| compound | space group | case | functional | result | experimental value |
|---|---|---|---|---|---|
| CdSc₂SnO₆ | R3 | with the lattice vectors of MgSc₂SnO₆ | SevenNet-l3i5 (machine-learned potential) | shear modulus (Hill average) 61.28 GPa; Young's modulus (Hill average) 167.6 GPa; elastic constant C11 320.2 GPa; elastic constant C12 203.2 GPa; elastic constant C13 158.9 GPa; elastic constant C33 246.3 GPa | - |
| bismuth(III) fluoride | P6₃/mmc | - | HSE06 hybrid DFT | onset of strong absorption (10 per μm) 6.806 eV; reflectance at 589 nm 8.252 %; refractive index at 589 nm 1.806; extinction coefficient at 589 nm 0.000; refractive index at 193 nm 2.394; extinction coefficient at 193 nm 0.000 | BiF3 (phase not stated): refractive index 1.74 (at 589 nm) |